When the etch step (*Si)Si(OH)3 + H2O(g) + NH3(g) → *SiH + NH3(g) + Si(OH)4(g) (H2O breaking the last Si-Si back bond, with NH3 as the proton's relay; once the site has reacted with 2 H2O) on Si(100)-(2×1), with one H on each dimer atom (1.18 nm² cell) is calculated with transition-state theory on ωB97M-V//r2SCAN+rVV10 (remark: r2SCAN+rVV10 missed its lab check on barriers), the common logarithm of the elementary-step rate constant in s⁻¹ at 25 °C, referenced to the adsorbed state is 1.3, the common logarithm of the elementary-step rate constant in s⁻¹ at 250 °C, referenced to the adsorbed state is 5.7 and the common logarithm of the elementary-step rate constant in s⁻¹ at 600 °C, referenced to the adsorbed state is 8.0.
When the reaction H(g) → H(surface) on 4H-SiC(0001), with one H on each top Si atom, after adsorbing 4.1 H per nm² (periodic surface cell, 0.98 nm² in area) is calculated with r2SCAN+rVV10 (remark: this method missed its lab check on metals; a rebuilt layer, which a real surface needn't reach; on the hexagonally stacked one of this polytype's two terraces), the ΔEr averaged over coverage from 0 to this value is -1.87 eV.
We ran HSE06-D3//r2SCAN+rVV10 on adsorbed NH3 on hydroxylated anatase-TiO2(001), 4.7 terminal OH/nm² (coverage 0.78 per nm², reacted: NH4 (with H from the surface, unbound)) (remark: not checked against measurements; the real surface's reconstruction is left out; other products may be lower) and found that its reactive chemisorption energy, gas-phase reference (negative = exothermic) is -0.91 eV.
When the gas-phase silylation ZrCl4 + SiH2Cl2 → Zr(SiHCl2)Cl3 + HCl is calculated with r2SCAN-D4//ωB97X-D3(BJ) (remark: not checked against measurements), the H(products) − H(reactants) at 298 K is 193.0 kJ/mol.
We ran r2SCAN+rVV10//rev-vdW-DF2 on solid Ru(C7H4BrO2)(acac)2 (C7H4BrO2 has SMILES O=c1ccc(Br)ccc1[O-]) (P21 molecular crystal, primitive cell of 2 formula units) (remark: the same calculation in rev-vdW-DF2 missed its lab check on differences between like compounds) and found that its sublimation energy excluding zero-point and thermal contributions is 173.2 kJ/mol and its ΔH_sub(298 K) estimated as ΔE_static − 2RT is 168.2 kJ/mol.
When the reaction Hf(NO3)4 → HfN4O12* (with its ring open) at a full inhibitor layer of acetic acid (bound by AcOH → C2H3O2* + ½ H2; 7.6 per nm²), less one molecule per cell, on bare Ru(0001) (1.57 nm² cell) is calculated with optB88-vdW//r2SCAN+rVV10 (remark: not checked against measurements; the top may be a constrained point on the way into the layer), the transition-state energy referenced to the reactants at infinite separation is -0.35 eV.
We ran r2SCAN+rVV10 on O-deficient monoclinic Hf0.75Zr0.25O2 (P21/c) with 4.69% of O sites vacant and uncompensated (zero pressure, one Hf24Zr8O61 SQS) and found that its average Born effective charge of Hf is 5.23 e, its average Born effective charge of Zr is 4.51 e and its average Born effective charge of O is -2.65 e.
We ran PBEsol on HSE06 geometries on a vacancy of O in HfZrO4 (space group Pc) (polar orthorhombic phase, Hf and Zr in alternate (001) planes, charge -1, spin 1/2, on the O site with 2 Hf and 2 Zr at a mean 2.19 Å, about C1 symmetry, nucleus: Hf with 6 O at 2.05 to 2.21 Å, 3.26 Å from the atom with the most spin) and found that its spin-up minus spin-down electron count in the atom's Voronoi cell is 0.083 electrons.
When the gas-phase dissociation dmbd⁺ → CH3C(CH2)CCH2⁺ + CH3 (parent molecule: 2,3-dimethyl-1,3-butadiene) is calculated with ωB97M-V//ωB97X-D3(BJ) (remark: not checked against measurements), the ΔE_diss(0 K) is 2.66 eV.
We ran HSE06 on r2SCAN geometries on an O atom (bonded to 2 Ga and 2 Zn; 3.30 Å from the defect) at an O vacancy holding two H (charge 0; as two H on metals; the missing O was bonded to 2 In and 1 Ga; nearest metals In at 1.8 Å, Ga at 1.8 Å, In at 2.3 Å, Ga at 3.1 Å and Ga at 3.2 Å) in amorphous In-Ga-Zn-O (In:Ga:Zn = 1:3:2) (remark: such values missed their lab check; a learned potential made the glass) and found that its ¹⁷O quadrupolar coupling constant C_Q is -2.35 MHz.
We ran DFT (r2SCAN) on a Ga dangling bond (backed by three N) with added Cl near the interface of Al2SiO5 on GaN(0001) (0.8 Å deep in GaN, interface 1, Ga-face (0001) GaN/Al2SiO5) (remark: one site in one model; the site was built around H, so may be tight; a lower structure may be missing; the passivant also bonds to other atoms; not checked against measurements) and found that its energy change upon passivation, with atoms supplied by or released as Cl2 molecules and the Fermi energy at the center of the GaN bandgap (negative when exothermic) is -0.20 eV and its passivation reaction energy (negative if exothermic) from HCl, releasing 1/2 H2 (Fermi level at mid-gap of GaN) is 0.77 eV.
When polar orthorhombic (Pca21) ZrO2 with Gd on 12.5% of the cation sites and F on 6.25% of the anion sites (zero stress, single Zr28Gd4O60F4 SQS, single domain, axis 1 ∥ long axis, axis 3 ∥ P (fluorite reference)) is calculated with DFT (r2SCAN) (remark: not checked against measurements), the elastic stiffness coefficient c11 (Voigt notation) is 331 GPa, the elastic stiffness coefficient c22 (Voigt notation) is 361 GPa, the elastic stiffness coefficient c33 (Voigt notation) is 357 GPa, the elastic stiffness coefficient c23 (Voigt notation) is 126 GPa, the elastic stiffness coefficient c13 (Voigt notation) is 104 GPa and the elastic stiffness coefficient c12 (Voigt notation) is 130 GPa.
We ran DFT (r2SCAN) on monoclinic (P21/c) ZrO2 with Sc on 3.12% of cation sites and F on 1.56% of anion sites (zero pressure, one Zr31ScO63F SQS) and found that its tr(ε^S)/3 (static, relative) is 19.8, its smallest principal component of the clamped static dielectric tensor is 16.5, its middle principal static relative permittivity at fixed strain is 20.7 and its largest principal static relative permittivity ε^S is 22.3.
When an O atom (bonded to 1 In, 1 Ga and 1 Zn; 3.04 Å from the defect) at an O vacancy (charge 0; the missing O was bonded to 1 In, 1 Ga and 2 Zn; nearest metals Ga at 1.6 Å, Zn at 1.9 Å, Zn at 2.5 Å, In at 2.5 Å and Ga at 3.5 Å) in InGaZnO4 quenched into the amorphous state at 3 K ps⁻¹ is calculated with HSE06 on r2SCAN geometries (remark: such values missed their lab check; a learned potential made the glass), the ¹⁷O quadrupolar coupling constant C_Q is 5.87 MHz.
When a Si•(O₂Si) dangling bond near the Si(110)/SiO2 boundary (1.4 Å into the amorphous SiO2 from interface 1, total charge 0, reaction: Si• + HF → Si-F + H) is calculated with LC-ωPBE (remark: one path at one site in one model; the released atom ends up bonded, not free; not checked against measurements), the energy of reaction (final minus initial state) is -1.02 eV.
We ran DFT (r2SCAN) on ZnO (hexagonal, P63mc) with 6.25% H occupancy on the O site (2.6×10²¹ cm⁻³) (ordered doping, neutral 3m-symmetry centers, lattice parameters constrained to undoped r2SCAN values, excluding spin-orbit coupling) (remark: the same calculation in HSE06 missed its lab check; another form is close in energy, and other methods may prefer it) and found that its c-axis electron conductivity mass of the pristine host under equivalent rigid-band n-type doping is 0.570 m_0 and its free-carrier optical mass for light polarized perpendicular to c (rigid-band host, equal electron concentration) is 0.592 m_0.
We ran one-shot HSE06 on r2SCAN+rVV10 orbitals and geometries on a free-standing (011) film of 8 cation layers cut from polar orthorhombic (Pca21) ZrO2 (polar axis c, with 3 HF taken up on each face per 38 Å² cell) (remark: not checked against measurements; sensitive to the arrangement of H; the k-mesh can miss a band edge) and found that its EA (bulk band edge, positive polar face) is 2.10 eV and its electron affinity (EA) based on the bulk conduction band edge, on the face with negative polarisation charge is 3.47 eV.
When the reaction O-H* + SiMe2(tBu)(NMe2) → O-SiMe2(tBu)* + HNMe2 (SiMe2(tBu)(NMe2) = (tert-butyl)(dimethylamino)dimethylsilane) on amorphous HfO2 with 6.7 OH per 100 Å² of surface (A = 1.19 nm², P = 10 Pa) is calculated with transition-state theory on HSE06-D3(BJ)//r2SCAN+rVV10 (remark: r2SCAN+rVV10 missed its lab check on sticking probabilities; one patch of a glass that a learned potential made), the log10 of the site-normalised net rate (s⁻¹) at 150 °C, parallel reactions not considered is -7.9, the log10 of the site-normalised net rate (s⁻¹) at 250 °C, parallel reactions not considered is -7.1, the log10 of the site-normalised net rate (s⁻¹) at 350 °C, parallel reactions not considered is -6.7 and the log10 of the site-normalised net rate (s⁻¹) at 450 °C, parallel reactions not considered is -6.3.
We ran DFT (r2SCAN) on silicon nitride (Si3N4) (space group P6_3/m) (structure type β-Si3N4, tensile axis ∥ [2-1-10], other σij = 0) and found that its volumetric strain at a tensile strain of 15% is 7.3 %, its volumetric strain at a tensile strain of 17.5% is 8.6 %, its volumetric strain at a tensile strain of 20% is 9.9 %, its volumetric strain at a tensile strain of 21.6% is 10.8 %, its volumetric strain at a tensile strain of 22.5% is 11.2 % and its volumetric strain at a tensile strain of 23.1% is 12.7 %.
When O on N's site in a stack of monoclinic ZrO2(010) between TiN(001) electrodes with 5.5 more O per nm² (N = 9.2×10¹³ cm⁻², inside the electrode at 4.3 Å from interface 1, first shell of 6 Ti) is calculated with DFT (r2SCAN) (remark: one site in one model; not checked against measurements), the formation energy at the Fermi energy of the electrode, using O2 and N2 molecules as chemical potential references is -1.65 eV.
We ran HSE06 ΔSCF on r2SCAN+rVV10 geometries on an S atom (in C2H7HfO2S; bonded to H and Hf; accepting an H bond from O) of the adsorbed product of the step O-Hf(OMe)3* + H2S → O-Hf(OMe)2(SH)* + MeOH (earlier: Hf(OMe)4 monomer binds at O-H and loses OMe as MeOH) on α-cristobalite SiO2(101) surface with 4.9 single silanol groups per nm² (0.61 nm⁻² coverage) (remark: not checked against measurements; the product may have lower forms) and found that its S 2p3/2 core-level shift with respect to S bound to 2 H atoms in gaseous H2S is -2.16 eV.
We ran r2SCAN ΔSCF on an O atom (neighbours Ga at 1.87 Å (which has 4 O), Ga at 2.04 Å (6 O), In at 2.08 Å (5 O)) in amorphous In-Ga-Zn-O (In:Ga:Zn = 1:4:1) (defect-free, melt-quenched sample 2) (remark: not checked against measurements; a learned potential made the glass) and found that its O 1s core-level shift (CLS) from the mean O binding energy in the pristine film is -0.19 eV.
We ran CCSD(T) with measured sublimation enthalpies on the reaction Ni(Me-amd)2(g) + 2 Al(C2H5)3(g) → Ni(s) + 2 Al(Me-amd)(C2H5)2(g) + C2H4(g) + C2H6(g) (Me-amd: N,N'-dimethylacetamidinate) and found that its enthalpy change of the reaction at 298 K is -3.74 eV.
When the reaction Ni(CH2CHCH2)(Cp)* + H* → Ni(Cp)* + CH3CHCH2* on Ni-terminated δ-Ni2Si(100) (axes b < a < c) is calculated with optB88-vdW//rev-vdW-DF2 (remark: the same calculation in rev-vdW-DF2 missed its lab check; only an estimate, as no saddle converged), the ΔE‡ from the separately adsorbed reactants is 0.67 eV.